{"formula": "a single Ti adatom on Pt(111) under 1.5% of biaxial tension", "xc": "r2SCAN+rVV10", "remark": "this method missed its lab check on metal adatoms; the slab's magnetism may be an artefact", "adsorption energy from the free atom (negative if bound) [eV]": -6.709}
{"formula": "lone Ni adatom on 1.5% biaxially compressed Cu(110)", "xc": "r2SCAN+rVV10", "remark": "this method missed its lab check on metal adatoms", "adsorption energy from the free atom (negative if bound) [eV]": -3.771}
{"formula": "indium adatom on molybdenum (100)", "xc": "r2SCAN+rVV10", "remark": "this method missed its lab check on metal adatoms; the slab's magnetism may be an artefact", "adsorption energy from the free atom (negative if bound) [eV]": -3.940}
{"formula": "osmium adatom on aluminum (111)", "xc": "DFT (PBEsol)", "remark": "the same calculation in r2SCAN+rVV10 missed its lab check on metal adatoms; it's partly embedded in the top layer", "adsorption energy from the free atom (negative if bound) [eV]": -7.083}
{"formula": "single molybdenum adatom on the (111) surface of iridium with quarter-monolayer sulfur coverage", "xc": "DFT (PBEsol)", "remark": "the same calculation in r2SCAN+rVV10 missed its lab check on metal adatoms; the adatom is metastable, as it's lower once it enters or rearranges the surface; the added element's arrangement is assumed", "adsorption energy from the free atom (negative if bound) [eV]": -5.567}
{"formula": "a single Si adatom on bare RuAl(110)", "xc": "RPBE", "remark": "not checked against measurements", "adsorption energy from the free atom (negative if bound) [eV]": -5.178}
{"formula": "a single Ge adatom on Rh(100)", "xc": "r2SCAN+rVV10", "remark": "not checked against measurements; the program warned about an electronic state", "adsorption energy from the free atom (negative if bound) [eV]": -6.158}
{"formula": "lone Fe ad-atom directly on InAs(110), with no layer in between", "xc": "HSE06+D3(BJ)//r2SCAN+rVV10", "remark": "the same calculation in r2SCAN+rVV10 missed its lab check on metal adatoms; the adatom is metastable, as it's lower once it enters or rearranges the surface; it lies within the top layers, so is no ordinary adatom; D3's coefficients switch near this geometry; functionals disagree on its spin", "adsorption energy from the free atom (negative if bound) [eV]": -2.039}
{"formula": "single Mn adatom on monolayer WSe2 under 3% of biaxial tension", "xc": "DFT (PBEsol)", "remark": "the same calculation in r2SCAN+rVV10 missed its lab check on metal adatoms; a closer site of lower spin may have been missed", "adsorption energy from the free atom (negative if bound) [eV]": -0.880}
{"formula": "single Ag adatom on bare CoSi2(111), ending in a Si-Co-Si trilayer", "xc": "r2SCAN+rVV10", "remark": "this method missed its lab check on metal adatoms", "adsorption energy from the free atom (negative if bound) [eV]": -3.436}
{"formula": "niobium adatom on magnesium (0001)", "xc": "RPBE", "remark": "the same calculation in r2SCAN+rVV10 missed its lab check on metal adatoms", "adsorption energy from the free atom (negative if bound) [eV]": -2.418}
{"formula": "Mn/graphene (single adatom) at 3% biaxial tension", "xc": "DFT (PBEsol)", "remark": "the same calculation in r2SCAN+rVV10 missed its lab check on metal adatoms; a closer site of lower spin may have been missed", "adsorption energy from the free atom (negative if bound) [eV]": -0.697}